Calculated properties

formula	case	method	remark	absolute IR intensity A per cell (E-field perpendicular to the surface) [km/mol]
hydroxylated (101) face of α-cristobalite SiO2 with 4.9 OH nm⁻² present as single silanols	band of the Si-O stretch of OH bonded to Si (mixed with the motion of the slab's own bonds; the lower in wavenumber of 2 such; one mode per cell) at the reacting site after the step O-SiMe3* + ZrCl4 → O-ZrCl3* + SiMe3Cl (earlier: SiMe3(NMe2) binds at O-H and loses NMe2 as HNMe2), simulation cell of 1.6 nm²	r2SCAN+rVV10	not checked against measurements; the product may have lower forms	32